DFT results

When the 48 In atoms in a-In-Ga-O (cation ratio In:Ga = 2:1) (sample 3, generated by quenching, no defect introduced) is calculated with r2SCAN meta-GGA (remark: such values missed their lab check, which had only other elements; a learned potential made the glass), the ¹¹⁵In C_Q magnitude averaged over all sites is 190 MHz, the mean absolute ¹¹⁵In C_Q of the 17 InO5 sites is 226 MHz and the mean absolute ¹¹⁵In C_Q of the 30 InO6 sites is 171 MHz.

We ran HSE06 on r2SCAN geometries on the 24 In atoms in a-In-Ga-O (cation ratio In:Ga = 1:2) (sample 7, generated by quenching, no defect introduced) (remark: such values missed their lab check, which had only other elements; a learned potential made the glass) and found that its ¹¹⁵In C_Q magnitude averaged over all sites is 253 MHz, its mean absolute ¹¹⁵In C_Q of the 9 InO5 sites is 254 MHz and its mean absolute ¹¹⁵In C_Q of the 13 InO6 sites is 246 MHz.